Calculated properties

| Formula | Space group | Case | Theory | Remark | Result |
|---|---|---|---|---|---|
| reaction SiH₃Cl* → SiH₃* + Cl* on Ru/Si-terminated CsCl-type RuSi(110) precovered with 13.4 O per nm² | - | 0.97 nm² of surface per periodic cell | rev-vdW-DF2 | this method missed its lab check on clean surfaces' barriers; the layer has a lower arrangement that the search missed; the barrier may be too high, as the path starts above the reactants' lowest state; the surface itself rearranges; counts from the reactant's rearranged layer; the top may be too high, as its layer is in a higher form than the reactant's; may include a further rebuilding of the surface | transition-state energy relative to the gas-phase reactant 2.22 eV |
| nickel monosilicide | Pnma | randomly placed Ir atoms on Ni sites, concentration 24% on the nickel sublattice, 12.0 per 100 sites overall, frozen ions, orientationally averaged | r²SCAN + Kubo-Greenwood on PBEsol geometries | over 15% unsure, as the sampled cells differ | ρ0 80.6 μΩ·cm; ρ_res/c (c = defect concentration) 6.7 μΩ cm per % of sites |
| aqueous reaction CH3C(O)OOH + Si(OH)3(Si(OH)3) → CH3COOH + Si(OH)3(OSi(OH)3) | - | undissociated solutes at 1 mol L⁻¹ in pure water, no explicit solvent molecules | DLPNO-CCSD(T)/CBS//B3LYP-D4 plus ωB97M-V/SMD solvation | checked against only a few measurements | Gibbs free energy of reaction at 25 °C -601.7 kJ mol⁻¹ |
| amorphous sp²-bonded BN | - | reaction B-N + HBr → B-Br + H-N of one molecule with one B-N bond, at one 1.45 Å bond picked for a low transition state, with the attacked B bonded to 3 N, and the leaving N to 3 B at angles of 112° and 115° to the bond | rev-vdW-DF2 on r²SCAN+rVV10 geometries | the same calculation in r2SCAN+rVV10 missed its lab check on reaction energies; the glass is a bond-switching model; the molecule splits at another bond first; the attacked bond doesn't fully break | reaction energy relative to the gas-phase molecule and the pristine glass (negative = exothermic) -0.93 eV |
| aqueous oxidation of the Si-H bond of SiH(CH3)2-H (a cluster model of hydrogen-rich SiC or SiCO) by H2O2 | - | one-step oxidation, [etchant] = 1 M, 3 extra explicit H2O | PBE0-D3(BJ)/SMD//B3LYP-D4 | this method missed its lab check | Δ‡G at 25 °C (greatest increase from the reactants or any preceding local minimum) 139.7 kJ mol⁻¹; log10 of the per-bond transition state theory rate in s⁻¹ at 25 °C in 1 M etchant -11.7 |
| surface-hydroxylated m-HfO₂(1̄11) (2.3 OH_t and 2.3 OH_br per nm²) | - | surface O atom (bonded to 3 Hf, and to Co of the adsorbate; 1.2 Å below the adsorbate-free surface's top heavy atom) beside the adsorbed product of the step Co(CO)3(NO) → Co(CO)2(NO)* + CO, areal coverage of 0.76 per square nanometer | r²SCAN on r²SCAN+rVV10 geometries | the product may have lower forms | ground-state Bader charge of O -1.30 e |
| bare GaN(10-10) | - | C atom (bonded to O and Mo; one of 5 alike) of intact adsorbed Mo(CO)6, coverage 1.01 per nm² | r²SCAN ΔSCF on r²SCAN+rVV10 geometries | not checked against measurements | initial-state part of the C 1s shift (relative to C bonded to O and Mo in gaseous hexacarbonylmolybdenum) 0.52 eV |
| α-cristobalite SiO₂(101) surface with 4.9 single silanol groups/nm² | - | reaction O-H* + GeCl4 + NMe3 → O-GeCl3* + NMe3·HCl (first ligand exchange), calculated in a cell of 1.63 square nanometers | HSE06-D3(BJ)//r²SCAN+rVV10 | - | calculated gap between the highest occupied and lowest unoccupied levels of the unreacted thin slab (surface states included) 7.75 eV; slab HOMO energy vs. vacuum before reaction -9.19 eV; vacuum-referenced LUMO level of the slab prior to the reaction -1.44 eV; calculated band gap of the thin slab after the reaction step (surface states included, any gas-phase product removed) 6.29 eV; post-reaction HOMO level of the slab relative to E_vac (any gaseous by-product removed) -8.94 eV; E_LUMO − E_vac of the slab after reaction, with any gaseous byproduct removed -2.65 eV |
| reaction RhCp(CO)2* + O* → Rh(CO)2* + cyclo[CH(O)CHCHCHCH]* on Rh(111) | - | - | harmonic transition-state theory on optB88-vdW//rev-vdW-DF2 | the same calculation in rev-vdW-DF2 missed its lab check on barriers; a ligand is bound by another atom than usual; only an estimate, as no saddle converged | base-10 logarithm of the per-site reverse rate constant in s⁻¹ at 300 °C and unit coverages -0.3 |
| amorphous gallium zinc oxide with an atomic Ga:Zn ratio of 2:1 | - | Ga atom (bonded to 4 O at 1.80 to 1.89 Å) (the higher in coupling of 2 such), quenched sample no. 3, free of defects | LAK on r²SCAN geometries | such values missed their lab check; a learned potential made the glass | ⁷¹Ga quadrupolar coupling constant C_Q -15.8 MHz |
| the reactant complex of the gas-phase ligand exchange Cu(iPr-amd) + SiH2I2 → CuI + SiH2IN(C(CH3)(NCH(CH3)2))(CH(CH3)2) | - | singlet; iPr-amd: N,N'-diisopropylacetamidinate | PBE0-D3(BJ)//ωB97X-D3(BJ) | not checked against measurements | enthalpy change from the free reactants at 298 K -111.6 kJ mol⁻¹ |
| V_O + 2H defect close to the interface of SiO₂ on the polar faces of GaN | - | 0.7 Å into amorphous SiO₂ from interface 1 (Ga face, (0001), of GaN) | hybrid DFT (HSE06) | one site in one model | integrated spin density in charge state 0 0.00 μ_B |
| zinc-blende Si₀.₅Ge₀.₅ | - | W in an interstitial position (Wᵢ), an ordered alloy, charge +1, spin 1/2, about C3v symmetry, nucleus: Si with 4 Ge at 2.40 to 2.43 Å and 1 W at 2.52 Å, 2.52 Å from the atom with the most spin | hybrid DFT (HSE06) | sensitive to the k-mesh; rough, as it's sensitive to the k-mesh; the isotropic part lacks core polarization | smallest-magnitude principal value of the ²⁹Si hyperfine tensor 50.5 MHz; middle principal silicon-29 HFC value by magnitude 50.5 MHz; ²⁹Si principal hyperfine coupling constant of largest magnitude 50.5 MHz |
| Cl occupying the oxygen site in amorphous 3:1:1 In-Ga-Zn oxide | - | site average | HSE06 + transition-state theory with r²SCAN prefactors | a learned potential made the glass; not checked against measurements; a lower hop is often missed; one hop doesn't show how mobile it is | log₁₀(k/s⁻¹) for the lowest-barrier Cl hop to another site, q = +1, 100 °C -11.1; log₁₀(k/s⁻¹) for the lowest-barrier Cl hop to another site, q = +1, 250 °C -4.2; log₁₀(k/s⁻¹) for the lowest-barrier Cl hop to another site, q = +1, 400 °C -0.4 |
| amorphous indium gallium oxide with an atomic In:Ga ratio of 1:2 | - | O atom (bonded to 1 In and 2 Ga at 1.81 to 2.28 Å) (the higher in coupling of 2 such), quenched sample no. 8, free of defects | r²SCAN with semicore states | such values missed their lab check; a learned potential made the glass | ¹⁷O C_Q 6.08 MHz |
| amorphous In-Ga-Zn-O (In:Ga:Zn = 1:4:1) | - | O atom (bonded to 1 In, 2 Ga and 1 Zn at 1.92 to 2.28 Å), quenched sample no. 7, free of defects | r²SCAN with semicore states | such values missed their lab check; a learned potential made the glass; the sign means little, as η is near 1 | ¹⁷O C_Q -2.27 MHz |